ScMoN3 [Ama2, no. 40], (100)-plane biaxial strain: +4.5% | r2SCAN+rVV10 | atomic volume: 13.6 Å^3/atom
Rb2NaInI4 [P2/m] | PBEsol | atomic volume: 42.3 Å^3/atom
YCoAl2 [Cmcm, no. 63], +1.5% strain applied along the [100] axis | HSE06 | atomic volume: 17.6 Å^3/atom
SnGe3Si6 [Imm2, no. 44], (100)-plane biaxial strain: -3% | r2SCAN | atomic volume: 21.2 Å^3/atom
wurtzite beryllium telluride | r2SCAN | atomic volume: 22.7 Å^3/atom
antiperovskite Lu3AlC | HSE06 | atomic volume: 21.4 Å^3/atom
TiPtSTe3 [Pm, no. 6] | r2SCAN+D3(BJ) | atomic volume: 24.9 Å^3/atom
PbSnSe2 [P4/mmm, no. 123], (001)-plane biaxial strain: -0.8% | r2SCAN+SOC | atomic volume: 27.8 Å^3/atom
Zn5S3SeTe [R3m, no. 160] | PET-OMat-S (machine-learned potential) | atomic volume: 22.6 Å^3/atom
ScMo2Si2 [P4/mbm] | LDA | atomic volume: 14.8 Å^3/atom
Be4Zn4S5Se3 [R3m, no. 160] | r2SCAN | atomic volume: 18.1 Å^3/atom
IrPt2Al2 [P-3m1, no. 164], under an applied pressure of 5 GPa | HSE06 | atomic volume: 14.7 Å^3/atom
LuScIn [P4/nmm] | PET-OMAD-S (machine-learned potential) | atomic volume: 25.3 Å^3/atom
Rb4RhO4 [C2/m] | PBEsol | atomic volume: 20.8 Å^3/atom
MgCdZnS3 [R3m], -1% uniaxial strain along [11-20] | SevenNet-0 (machine-learned potential) | atomic volume: 23.1 Å^3/atom
HfRu2Ge [Fm-3m] | PBEsol | atomic volume: 14.8 Å^3/atom